{"compound": "orthorhombic CuAgCa4N2(1 1 0) surface", "space_group": "Amm2, #38", "system": "4.3 Å thick", "method": "r2SCAN", "mean NN distance [Å]": 2.315, "film thickness measured between the outermost atomic centers [Å]": 3.325, "minimum atomic pair distance r_min [Å]": 1.768}